Calculated properties

[RS-DDH] InTaO4 (C2/m), -0.75% uniaxial strain along [010]: calculated band gap = 5.98 eV
[DD-r2SCANH] Au2Tl2I3Br5 (P1), +1.5% (001) biaxial strain: calculated band gap = 1.40 eV
[HISS] In3AlP3Sb (Cm): calculated band gap = 1.18 eV
[r2SCAN0+SOC] Sr2ZrO4 (Pbam): calculated band gap = 6.16 eV